Computed values

Within HSE06 on r2SCAN geometries, an O atom (neighbours Zn at 1.85 Å (which has 4 O), Zn at 1.98 Å (4 O), Zn at 2.00 Å (4 O), In at 2.26 Å (6 O); 2.45 Å from the defect) at interstitial H (charge 0; as H on metal; nearest metals Zn at 1.8 Å, Zn at 2.4 Å, Ga at 2.4 Å, In at 2.5 Å and In at 2.9 Å) in InGaZnO4 (amorphous) (remark: a learned potential made the glass; this form is never the stable one in HSE06) is found to have a net s spin on the atom (in its PAW sphere) of 0.004 electrons and a net p spin on the atom (in its PAW sphere) of 0.077 electrons.